compound & symmetry & method & result \\
\hline
monoclinic GaLa$_2$N$_3$ & C2/c, no. 15 & r2SCAN shifted to the HSE06 gap & refractive index n at 7° from [100] (λ = 589 nm) 2.74; index of refraction at 589 nm almost perpendicular to the ab-plane 2.83; refractive index along the b axis at 589 nm 2.92 \\
rhombohedral Np$_3$Rb$_3$S$_8$V & R-3m, no. 166 & r2SCAN+rVV10 shifted to the HSE06 gap & ordinary refractive index at 589 nm 1.57; refractive index along the c axis at 589 nm 2.15 \\